Within LAK on r2SCAN geometries, an O atom (bonded to 2 In and 1 Zn; 3.76 Å from the defect) at an O vacancy holding two H (charge 0; as two H on metals; the missing O was bonded to 2 In and 2 Zn; nearest metals In at 2.1 Å, Zn at 2.2 Å, Zn at 2.4 Å, In at 2.8 Å and Zn at 3.0 Å) in amorphous indium-zinc oxide (1:2 In:Zn) (remark: such values missed their lab check; a learned potential made the glass; includes a lasting rearrangement of the glass) is found to have a ¹⁷O quadrupolar coupling constant C_Q of 2.94 MHz.
An O atom (bonded to C and In; accepting 2 H bonds from O) of intact adsorbed InMe2(OiPr) on silanol-terminated SiO<sub>2</sub> (α-cristobalite, (101) face) with 4.9 single ≡Si–OH sites per nm² (areal coverage of 0.61 per square nanometer) was studied in HSE06 ΔSCF on r2SCAN+rVV10 geometries (remark: its lab check passed, but had no case like this; at best metastable, as a reacted form is lower), where its O 1s core ionization energy (relative to the vacuum level of the surface with no adsorbate, calibrated using one experimental peak) equals 536.53 eV and its oxygen 1s core-electron binding energy shift (ΔCEBE) from the same level in the substrate equals -1.42 eV.
gaseous WCl5(OtBu)⁺ (doublet, cation of: (tert-butoxo)pentachlorotungsten) was studied in ωB97X-D3(BJ) (remark: the ion is at best metastable), where its charge on the W atom from Hirshfeld population analysis (HPA) equals 0.65 e, its least positive Hirshfeld charge at a single Cl center equals -0.04 e, its highest q<sub>Hirshfeld</sub> among the Cl atoms equals 0.07 e, its total Hirshfeld charge of the OC(CH₃)₃ fragment equals 0.29 e, its W Hirshfeld spin population equals 0.01 and its lowest Hirshfeld spin population on a single Cl atom equals 0.00.
Fluorine on the nitrogen site neighboring manganese on the gallium site (F<sub>N</sub>–Mn<sub>Ga</sub>) in gallium mononitride (GaN) (ground-state structure at each charge state q) was studied in DD-r2SCAN (remark: not checked against measurements), where its minimum eigenvalue of the elastic dipole tensor P(q = +1), electron chemical potential at the VBM (positive for a defect that expands the host) equals 8.5 eV, its elastic dipole P<sub>mid</sub> (intermediate eigenvalue, positive for outward expansion of the crystal), charge +1, E<sub>F</sub> = VBM equals 11.7 eV and its highest principal component of the elastic dipole tensor, P<sub>max</sub> (charge state +1, Fermi level at the valence band maximum, positive for expansion of the host) equals 12.4 eV.
Within DFT-PBEsol, a single Bi adatom at a B step (with a triangular microfacet) of Ti(0001) (remark: the same calculation in r2SCAN+rVV10 missed its lab check on barriers) is found to have a ledge diffusion barrier, hopping at the foot of the step of 0.088 eV.
Within HSE06-D3(BJ)//r2SCAN+rVV10 with a ωB97M-V cluster correction, the reaction SnCl3* + H* → SnCl2* + HCl(g) (elimination from an adsorbed fragment; the group's Cl leaves with the other site's H) at the two atoms of one dimer (Ge-SnCl3 and Ge-H) on otherwise hydrogen-covered germanium (001)-(2×1) surface (A = 2.56 nm² per surface cell) (remark: not checked against measurements; no saddle was found; the path's product lies well above the lowest; the surface rearranged as it relaxed) is found to have an E<sub>a</sub> of 2.25 eV.
the reaction Co(acac)3* → Co(CH3C(O)CHC(CH2)O)(acac)2* + H* on Si-terminated CoSi2(111) precovered with 4.0 CH3 per nm² (1.49 nm² cell, acac: acetylacetonate) was studied in rev-vdW-DF2, where its TS C···H distance (bond cleavage) equals 1.49 angstrom, its rigid-slab imaginary frequency at the first-order saddle point, given as a positive number equals 1238 cm^-1, its q<sub>Bader</sub>(ads) at the TS equals -0.37 e and its ZPVE correction to the forward barrier height equals -0.18 eV.
a single Ti adatom at a triangular-microfacet step edge (B step) on the (111) face of Al was studied in transition-state theory on RPBE with r2SCAN+rVV10's prefactor (remark: the same calculation in r2SCAN+rVV10 missed its lab check on barriers; the adatom is metastable, as it's lower once it enters or rearranges the surface; functionals disagree on its spin; the prefactor is assumed, and may be tenfold off; only a scale, as the barrier is under 3 kT), where its exchange rate per path for step descent at 25 °C equals 2.3e+11 s⁻¹, its exchange rate per path for step descent at 100 °C equals 3.8e+11 s⁻¹, its exchange rate per path for step descent at 250 °C equals 6.7e+11 s⁻¹ and its exchange rate per path for step descent at 400 °C equals 9.3e+11 s⁻¹.
subsurface interstitial C under the stepped Rh(211) surface (1.4 C atoms/nm², most stable site up to 2.15 Å deep) was studied in rev-vdW-DF2, where its C vibrational frequency (lowest of three modes, frozen lattice) equals 498 cm^-1, its C vib. freq. (fixed host, 2nd highest of 3 modes) equals 540 cm^-1 and its frequency ν of the stiffest of the three localized C modes with the host held fixed equals 550 cm^-1.
adsorbed N<sub>2</sub>H<sub>4</sub> on an unsupported WS<sub>2</sub> monolayer (intact molecule, surface coverage 0.72 nm^-2) was studied in r2SCAN+rVV10, where its shortest non-bonded adsorbate N to surface S distance equals 3.28 angstrom, its largest N-N bond length change, adsorbed minus free molecule equals -0.004 angstrom and its largest N-H bond length change upon adsorption equals 0.003 angstrom.
A Ga atom (bonded to 4 O; to 5 O without the defect; 2.61 Å from the defect) at interstitial H (charge -1; as a hydroxyl; nearest metals Zn at 2.4 Å, Ga at 2.5 Å, Ga at 2.5 Å, Ga at 2.6 Å and Zn at 3.3 Å) in a-InGaZnO (In:Ga:Zn = 2:1:3) was studied in DFT-r2SCAN (remark: not checked against measurements; a learned potential made the glass; metals trap two of the electrons, and in HSE06 such forms are almost never as stable as charge +1; includes a lasting rearrangement of the glass; without the cell's charged background, about 0.2 eV higher per unit of positive charge; with the core hole its sign may differ), where its Ga 1s XPS binding energy shift (initial-state approximation) referenced to the mean of all Ga sites in the defect-free film equals -0.27 eV and its initial-state Ga 1s core-level binding energy shift relative to the same atom in the defect-free structure equals -0.15 eV.
Within B2GP-PLYP-D3(BJ)//ωB97X-D3(BJ), the gas-phase dissociation MoO2H(iPr-amd) → MoO2(iPr-amd) + H (iPr-amd: N,N'-diisopropylacetamidinato) (remark: not checked against measurements) is found to have a D_0 of 2.50 eV.
one Br atom on free-standing graphene with a divacancy whose 4 rim atoms each carry one H (as landed) was studied in r2SCAN+rVV10, where its d<sub>⊥</sub> from the sheet midplane equals 2.59 angstrom, its Bader charge on Br equals -0.29 e, its site-projected magnetic moment of Br inside its PAW sphere equals 0.12 μ_B, its shortest distance between the guest Br and the C atoms of the sheet equals 2.19 angstrom, its maximum displacement d<sub>max</sub> of any atom in the sheet equals 0.28 angstrom and its total magnetic moment μ<sub>tot</sub> (spin contribution) equals 1 μ_B.
Te-doped AlN (P63mc, 1.39% of N sites substituted, 6.7×10²⁰ cm⁻³) (neutral dopants in periodic images, cell of undoped host at r2SCAN, C<sub>s</sub>, no SOC) was studied in TASK on r2SCAN geometries (remark: not checked against measurements; other states lie between the host-like edges), where its calculated ΔE<sub>g</sub> on doping (host-like band edges) equals 0.079 eV.
Within DFT-r2SCAN, Hf at an Zr site in a-Cu<sub>50</sub>Zr<sub>50</sub> (arithmetic mean over sites) (remark: this method missed its lab check; a learned potential made the glass; only 1 site gave a value; sites were chosen for an easy hop of the host's atom) is found to have a ΔQ relative to Zr self-diffusion (ΔE<sub>m</sub> − E<sub>b</sub>, vacancy mechanism, E<sub>b</sub> > 0 for attraction) of 0.25 eV.
water attack on cluster-modeled GeO<sub>2</sub> (Ge(OH)<sub>3</sub>-OGe(OH)<sub>3</sub>) with Ge-O bond rupture in aqueous solution (no extra explicit H2O, [etchant] = 1 M, alternative associative pathway, not the lowest found) was studied in ωB97M-V/SMD//B3LYP-D4 (remark: this method missed its lab check), where its largest free energy barrier at 25 °C measured from the reactants or any preceding minimum equals 106.9 kJ mol⁻¹.
V_O near the HfO<sub>2</sub>/InP(001) interface (In-terminated InP) (2.1 Å into the amorphous HfO2 from interface 1, the upper cation-terminated (001) face of InP against HfO2, at a site bonded to 3 Hf, Fermi level at the VBM of InP, against O2 molecules) was studied in DFT-r2SCAN (remark: one site in one model; includes a wider rearrangement of the stack; the carrier is trapped on other atoms nearby; not converged with the cell's size; not checked against measurements), where its ΔH<sub>f</sub> (q = 0) equals 4.29 eV.
The etch step (*Si)SiF3 + Br(g) → *Si• + SiBrF3(g) (Br• breaking the last Si-Si back bond; once the site has reacted with 2 F2) on Si(111), with one F on each top Si atom (1.15 nm² cell) was studied in HSE06-D3(BJ)//r2SCAN+rVV10 with a CCSD(T) cluster correction (remark: this method missed its lab check on barriers; an adsorbed atom starts beneath the surface; its electronic state is in doubt; semilocal DFT tends to lower or remove radicals' barriers), where its forward activation barrier starting from the adsorbed reactant equals 0.59 eV.
Within r2SCAN+rVV10, a surface Hf atom (bonded to 5 O and N, and to C of the adsorbate; 1.3 Å below the adsorbate-free surface's top heavy atom) beside intact adsorbed CO on amine-functionalized monoclinic HfO<sub>2</sub>(001) bearing 3.8 bridging NH<sub>2</sub> and 3.8 bridging OH groups per square nanometer (areal coverage of 0.95 per square nanometer) (remark: the surface is metastable, as it has a lower form) is found to have a Hf-O bond length (min) of 2.00 angstrom, a d<sub>max</sub>(Hf–O) of 2.22 angstrom, an interatomic distance between bonded Hf and N atoms of 2.22 angstrom and a bond length between surface Hf and adsorbate C of 2.50 angstrom.
Within r2SCAN ΔSCF on r2SCAN+rVV10 geometries, an F atom (bonded to Zr of the surface) of reacted SiMe3F (split into C3H9Si (on O) and F (on Zr)) on clean monoclinic ZrO<sub>2</sub>(-111) slab (areal coverage of 0.75 per square nanometer) (remark: not checked against measurements; other products may be lower) is found to have a core-level F 1s binding-energy shift (relative to F bonded to Si in gaseous SiMe3F) of -2.86 eV, an initial-state part of the F 1s shift (relative to F bonded to Si in gaseous SiMe3F) of -0.48 eV and a final-state (screening) part of the F 1s shift (relative to F bonded to Si in gaseous SiMe3F) of -2.38 eV.
The (01-12) surface plane of tungsten monocarbide (WC) in #187 (WC prototype, asymmetric slab 16.1 Å thick, relaxed (1×1) cell, interplanar gap at the cut 0.41 Å, C and W terminations, C site 1.90 Å beneath the outermost atom of the W-terminated surface) was studied in DFT-r2SCAN (remark: r2SCAN probably overstates the clean faces' magnetism), where its z − z<sub>bulk</sub> (z along the outward surface normal) equals 0.02 angstrom, its in-plane displacement from the bulk position equals 0.03 angstrom, its QTAIM atomic charge equals -1.39 e, its shortest C-W interatomic distance equals 2.047 angstrom and its atomic moment μ<sub>at</sub> equals 0.01 μ_B.
Within r2SCAN+rVV10 with HSE06 band edges, nickel on the germanium site (Ni<sub>Ge</sub>) in cristobalite-like germanium(IV) selenide in #122 (under the most favourable growth conditions for the dopant, Δμ_Ni = -0.5 eV and Δμ_Ge = -0.33 eV relative to the elemental phases) (remark: not checked against measurements) is found to have a charge-state +1 formation energy (E<sub>F</sub> at the VB maximum) of 1.56 eV, a charge-state 0 formation energy (E<sub>F</sub> at the VB maximum) of 1.75 eV, a charge-state -1 formation energy (E<sub>F</sub> at the VB maximum) of 2.52 eV, a charge-state -2 formation energy (E<sub>F</sub> at the VB maximum) of 4.06 eV, a charge-state -3 formation energy (E<sub>F</sub> at the VB maximum) of 6.80 eV and a formation energy (E<sub>F</sub> = E<sub>g</sub>/2) of 1.33 eV.
Within DD-RSH-CAM, platinum on the aluminum site (Pt<sub>Al</sub>) in zincblende aluminum monophosphide is found to have a zero-phonon transition energy for hole capture by the q = -1 defect of 1.29 eV, a relaxation energy for hole capture in charge state -1 of 0.21 eV, an average vibrational quantum for hole capture by a center of charge -1 of 45 meV, a lower-bound estimate of the Huang–Rhys parameter S for hole trapping in charge state -1 of 4.7, a classical hole capture barrier (q = -1) of 1.36 eV and a PL peak position for radiative hole capture by the -1 charge state of 1.08 eV.
Within ωB97X-D3(BJ), gaseous YCl3(PMe3) (name: trichloro(trimethylphosphine)yttrium) is found to have a distance from central Y to ligand Cl of 2.465 angstrom, a distance between the yttrium and phosphorus atoms of 2.775 angstrom, a ∠Cl–Y–Cl of 120 °, a minimum bond angle θ(Cl–Y–P) of 91 ° and a max. bond angle Cl-Y-P of 93 °.